Simulation summary

Q: What does r2SCAN+rVV10 give for a bilayer of α-In2Se3-type Al2Te3 (fourfold side down) in AbBcA CaAbC stacking (bottom-up stacking notation, uppercase anions) (remark: not checked against measurements; rough, as the gap is nearly or fully closed)?
A: The energy relative to the AbBcA BcCaB stacking is 4.43 meV per unit cell, the electrostatic potential step Δφ across the slab (vacuum above minus below) is -2517.6 mV and the net number of electrons transferred per unit area from the lower layer to the upper layer is -7.40 ×10¹² cm⁻².